Simulation summary

compound; space group; functional; remark; net spin moment [μB per atom]
orthorhombic EuSiO3; P212121; DFT (PBE); -; 1.40
TaWSeS3; Pm; r2SCAN+rVV10; -; 0.00
monoclinic Ni3MnCl8; P2/m; r2SCAN+U; the magnetic order is undecided; 0.00
tetragonal Ba2ZnO2Cl2; I4/mmm; r2SCAN meta-GGA; -; 0.00
Ba2CrF6; Cmce; r2SCAN+U; the magnetic order is undecided; 0.44
hexagonal WCoB; P-62m; r2SCAN meta-GGA; -; 0.00
cubic Sr3GeO5; P-43m; HSE06 hybrid DFT; -; 0.00
orthorhombic CaB2O4; Aea2; r2SCAN meta-GGA; -; 0.00
tetragonal Li2MnRhP2; P4/nmm; r2SCAN meta-GGA; -; 0.00
Si3O4(OH)4; C2; r2SCAN+rVV10; -; 0.00
K3TaS4; I-43m; r2SCAN meta-GGA; -; 0.00
orthorhombic Cs2CrCl4; Cmce; r2SCAN meta-GGA; the magnetic order is undecided; 0.57
orthorhombic HgSiO3; Pnma; r2SCAN meta-GGA; -; 0.00
Ni2CrO5; I41/amd; r2SCAN meta-GGA; -; 0.00
CuAl2-type Zr2Ni; -; DFT (PBE); -; 0.00
orthorhombic Li5CrCl8; Cmmm; r2SCAN+U; the magnetic order is undecided; 0.21
trigonal LaAlTeO6; P312; HSE06 hybrid DFT; -; 0.00
BaBiO2Br; P4/mmm; r2SCAN+rVV10; -; 0.00
tetragonal HfTiO4; I41/amd; r2SCAN meta-GGA; -; 0.00
orthorhombic Rb2Ba(O2)2; Ibam; r2SCAN meta-GGA; -; 0.00
TlFeCrF6; I-4m2; r2SCAN+U; -; 0.78
orthorhombic HoCr2B6; Immm; DFT (PBE); 4f moments left out; 0.00
CrCo5Ge2; P4/mmm; DFT (PBE); -; 1.00
orthorhombic CsKCa2F6; Imm2; r2SCAN0; -; 0.00
MgTiBeB6; P6mm; DFT (PBE); -; 0.00
hexagonal TiNbBe3Al; P63mc; r2SCAN meta-GGA; -; 0.23
orthorhombic VOCl2; Imm2; r2SCAN+U; -; 0.00
cubic CsAlS2; P-43m; r2SCAN meta-GGA; -; 0.00
tetragonal LaTaOs4Ge3; I4mm; r2SCAN meta-GGA; -; 0.00
orthorhombic BaLaAgTe3; Cmcm; r2SCAN+rVV10; -; 0.00
ScAlF6; Fm-3m; r2SCAN meta-GGA; -; 0.00
hexagonal MnBe2; P63/mmc; r2SCAN meta-GGA; -; 0.00